Task: estimate the PBEsol result for chromium monoselenide (P6₃/mmc).
Answer: net magnetic moment 0.00 μB/atom

Q: What does PBEsol give for gadolinium oxytelluride (I4/mmm)?
A: The net magnetic moment is 2.80 μB/atom.